D03 V3Al
functional: PBEsol
remark: doubtful: the average over energy may be far from the value at the Fermi level itself, and can even change the other way
density of states within about 0.4 eV of the Fermi level: 1.151 states/eV per atom